Mg3Zn2CdS3Se3 (space group P31m) was studied in SevenNet-0 (machine-learned potential), where its bulk modulus K equals 50 GPa.
The (100) surface of PtCuAl2 (space group P21) (14.2 Å film) was studied in GGA-PBEsol, where its average DOS within approximately ±0.2 eV of the Fermi level equals 0.297 states/eV per atom.
monoclinic Al7InGa2As4Sb6 (space group Pm) was studied in GGA-PBEsol, where its directionally averaged hole effective mass (harmonic mean) equals 0.141 mₑ and its energy relative to the composition-weighted average of In4GaAs2Sb3 and Al4GaAs2Sb3 in their Cm forms equals 3.382 meV atom⁻¹.
Within r2SCAN+D3(BJ)-ATM, the (10-11) surface of C (space group R-3) (7.1 Å film, hydrogen-capped) is found to have an ionization energy of 4.22 eV.
Within GGA-PBEsol, nitrogen-site oxygen (site 5 of 8) in monoclinic Ge3Si3N8 (space group Cc) (substituted fraction x = 1/16) is found to have a substitution energy E_sub of -0.16 eV.
Within GGA-PBEsol, the (11-20) rhombohedral Hg2SeTe surface (space group R3m) (t_film = 4.5 Å) is found to have a surface formation energy of 0.13 J/m2.
V substituting for Ge in GeSi2N4 (space group I-42d) (1 in 4) was studied in GGA-PBEsol (remark: doubtful: it includes the strain energy of another functional's geometry), where its substitution energy E_sub equals -0.38 eV.
the (010) orthorhombic TaW surface (space group Cmmm) (t_film = 6.9 Å) was studied in GGA-PBE, where its WF equals 4.82 eV.